DFT results

We ran DFT-r2SCAN on Sr₂Ni₈P [Amm2] and found that its net magnetization is 0.2 Bohr magnetons per atom.

We ran r²SCAN+U+rVV10 on Cs₃Mo₂I₉ [P6₃/mmc] and found that its net magnetization is 0.0 Bohr magnetons per atom.

When BaCoZn₂Ga [P4/mmm] is calculated with DFT-r2SCAN, the net magnetization is 0.0 Bohr magnetons per atom.

When YCu₂O₄ [I4₁/a] is calculated with DFT-r2SCAN, the net magnetization is 0.0 Bohr magnetons per atom.

We ran DFT-r2SCAN on Hf₃MnAl₃Ge₂ [P6̄2m] and found that its net magnetization is 0.0 Bohr magnetons per atom.

When NiCoCrO4 [P41] is calculated with r²SCAN+U, the net magnetization is 0.1 Bohr magnetons per atom.

We ran DFT-r2SCAN on Sc₆Sn₂Ge [P6̄2m] and found that its net magnetization is 0.7 Bohr magnetons per atom.

When C₁₀H₁₇Cl₃CuN₄O [P1̄] is calculated with r²SCAN+rVV10, the net magnetization is 0.0 Bohr magnetons per atom.